{"compound": "Mo3S4Se2", "space_group": "Cm", "system": "2D slab, 1L", "method": "PBE+D3(BJ)", "remark": "doubtful", "ionisation energy [eV]": 5.97}